ordered ZnSi₀.₅Ge₀.₅Se₃ (R3) by LDA => lowest optical phonon frequency at Γ (imaginary shown as negative) 55.24 cm⁻¹
Mg₅ZnTe₆ (P-31m), uniaxially strained by +2% along [0001] by SG4 => lowest optical phonon frequency at Γ (imaginary shown as negative) 50.19 cm⁻¹